First-principles data

Q: What does r²SCAN+U give for the (001) surface plane of tokyoite (Ba2HMnO9V2) (outermost layer 2 O, subsurface Ba)?
A: The m_loc of the uppermost Mn sites is 3.33 μB.

Task: estimate the r²SCAN+U result for the (100) surface of BaNi(SO4)2 (C2/m) (ending in O over O).
Answer: m_loc of the uppermost Ni sites 1.71 μB

Q: What does r2SCAN meta-GGA give for tetragonal Ni3Pt4Sn(101) (I4/mmm) (outermost layer a half-occupied layer of Sn, subsurface Pt)?
A: The m_loc of the uppermost Ni sites is 1.08 μB.

Task: estimate the r²SCAN+U result for orthorhombic BaCrF5(010) (P212121) (outermost layer a half-occupied layer of F, subsurface BaCrF, F, a half-occupied layer of F and F).
Answer: m_loc of the uppermost Cr sites 2.34 μB